Computed values

- CH3CHI on the methylcyclopentadienyl-modified Ir(111) slab (initial MeCp surface density 1.9 per nm²), in-plane cell area 1.61 nm²: rev-vdW-DF2 shortest C–Ir bond length between adsorbate and surface 2.03 Å, shortest I–Ir bond length between adsorbate and surface 2.73 Å, maximum C–H bond distance in the adsorbate 1.11 Å, intra-adsorbate C–C bond length 1.51 Å, C–I bond distance in the adsorbate 2.34 Å